First-principles data

r2SCAN predicts that tetragonal Fe4HfSi3 [P4/mmm] (-2% biaxial strain in the (001) plane) has a lowest q = 0 optical phonon frequency ν_opt (minus sign if imaginary) of 180.3 cm⁻¹.
r2SCAN gives Cd3ZnTe4 [Amm2] (+3% uniaxial strain along [100], other dimensions held) a lowest q = 0 optical phonon frequency ν_opt (minus sign if imaginary) of 31.68 cm⁻¹.
r2SCAN gives monoclinic In3AlN3As [Cm] (on the lattice of Ga3AlN3As) a lowest q = 0 optical phonon frequency ν_opt (minus sign if imaginary) of -41.01 cm⁻¹.
SevenNet-0 (machine-learned potential) predicts that monoclinic WInO4 [P2_1/c] (-2.4% uniaxial strain along [100]) has a lowest q = 0 optical phonon frequency ν_opt (minus sign if imaginary) of -39.49 cm⁻¹.